Calculations on rhombohedral manganese chromium oxide (Mn3Cr3O8) (R-3m) with DFT (PBEsol) (remark: not the ground state) yield a net magnetization of 1.64 μ_B/atom.

With DFT (PBEsol), we obtain for monoclinic SnGe3Si2N8 (Pm) a CBM effective mass of 0.31 m_e.

Calculations on orthorhombic GeSc2SeTe3 (Imm2) ((100) in-plane biaxial strain of +1.5%) with MACE-MPA-0 (machine-learned potential) yield an energy relative to the unstrained structure of 3.304 meV/atom and an average in-plane normal stress (+ tensile, − compressive) of 1.186 GPa.

With DFT (r2SCAN), we obtain for tetragonal Cu6InSn intermetallic (P4/mmm) an average volume per atom of 13.9 Å3/atom.